Simulation summary

compound  symmetry  theory  surface energy [J/m²]
KHf₂S₄ (201) surface  P2₁/m  PBEsol  0.4
Cd₃TeSe₂ (112̄1) surface  P3m1  r2SCAN+rVV10  0.5
CoNi (101̄4) surface  R3̄m  r2SCAN  2.2
Tl₆Ti₂O₇ (112̄0) surface  R3̄  r2SCAN+rVV10  0.4